Calculated properties

MgPtPdAg (No. 47), neutral Mg on the Pd site, 32-atom cell, from the pure elements by MACE-MPA-0 (machine-learned potential) => E_form -0.32 eV
Sb3Se2 (No. 166), neutral Sb vacancy (3-fold site), 35-atom cell, Sb-rich by r2SCAN+D3(BJ) => E_form 0.67 eV
Cs2TeCl4Br2 (No. 139), neutral Br vacancy, 36-atom cell, from the pure elements by hybrid DFT (HSE06) => E_form 1.47 eV
HfZrC (No. 156), neutral C vacancy, 27-atom cell, from the pure elements by DFT (LDA) (remark: doubtful: it includes the strain energy of another functional's geometry) => E_form 2.93 eV
BaAgSn (P4/nmm), neutral Ba vacancy, 24-atom cell, from the pure elements by DFT-PBEsol => E_form 2.74 eV
In4Ga2Se5S (No. 156), neutral In vacancy (site 2 of 4), 36-atom cell, from the pure elements by r2SCAN+D3(BJ)-ATM (remark: doubtful: it includes the strain energy of another functional's geometry) => E_form 2.60 eV
ordered WSnS3.5Se0.5 (No. 8), neutral S vacancy (site 2 of 5), 36-atom cell, from the pure elements by PET-OMAD-S (machine-learned potential) => E_form 1.33 eV
SrCa2LaRu (No. 123), neutral La vacancy, 30-atom cell, from the pure elements by DFT-PBEsol => E_form 2.24 eV
Mo3VSe3Te5 (No. 156), neutral Se vacancy (site 1 of 3), 36-atom cell, from the pure elements by DFT (LDA) (remark: doubtful: it includes the strain energy of another functional's geometry) => E_form 1.36 eV
Sr2Pd4Zn3Al (No. 115), neutral Zn vacancy (4-fold site), 30-atom cell, from the pure elements by PET-OMat-S (machine-learned potential) => E_form 1.16 eV
Mg4RhPd2Ag (No. 166), neutral Ag on the Pd site, 32-atom cell, from the pure elements by hybrid DFT (HSE06) (remark: doubtful: it includes the strain energy of another functional's geometry) => E_form 1.46 eV
YPt2Al (No. 166), neutral Pt vacancy, 32-atom cell, from the pure elements by rev-vdW-DF2 (remark: doubtful: it includes the strain energy of another functional's geometry) => E_form 1.62 eV
In4Ga2N5As (No. 1), neutral N vacancy (site 4 of 5), 24-atom cell, from the pure elements by DFT (r2SCAN) => E_form 1.16 eV
ordered In0.25Al0.75As0.5Sb0.5 (No. 35), neutral As vacancy, 32-atom cell, from the pure elements by hybrid DFT (HSE06) (remark: doubtful: it includes the strain energy of another functional's geometry) => E_form 3.75 eV
AlB4N5 (I-4), neutral O interstitial, 30-atom cell, from the pure elements by SevenNet-0 (machine-learned potential) => E_form 2.74 eV
Sn2Ge2SeTe3 (R3m), neutral Se-on-Sn antisite (3-fold site), 32-atom cell, from the pure elements by MACE-MPA-0 (machine-learned potential) => E_form 1.16 eV
Tl2SnO3 (No. 62), neutral Li interstitial, 48-atom cell, from the pure elements by DFT (r2SCAN) => E_form -0.61 eV
VPt6Pd (No. 123), neutral vanadium on the Pd site, 32-atom cell, from the pure elements by DFT (r2SCAN) (remark: doubtful: it includes the strain energy of another functional's geometry) => E_form -1.74 eV
Cs2SnZn2Te4 (No. 2), neutral Cs vacancy, 27-atom cell, from the pure elements by WC (remark: doubtful: it includes the strain energy of another functional's geometry) => E_form 2.77 eV
CaPd2GaGe (P4/nmm), neutral Ga interstitial, 30-atom cell, from the pure elements by r2SCAN+SOC (remark: doubtful: it includes the strain energy of another functional's geometry) => E_form 1.55 eV
VRh7 (No. 225), neutral Rh on the vanadium site, 32-atom cell, Rh-rich by PET-OMat-S (machine-learned potential) => E_form -0.01 eV
Ca3TaN3 (No. 63), neutral Ar interstitial, 28-atom cell, from the pure elements by DFT-PBEsol => E_form 4.29 eV
Mo3Rh5 (No. 38), neutral Rh vacancy (site 3 of 3), 32-atom cell, Rh-rich by SevenNet-l3i5 (machine-learned potential) => E_form 2.20 eV
ordered MoS0.5Te1.5 (No. 187), neutral Mo on the Te site (site 3 of 3), 36-atom cell, from the pure elements by rVV10 (remark: doubtful) => E_form 3.56 eV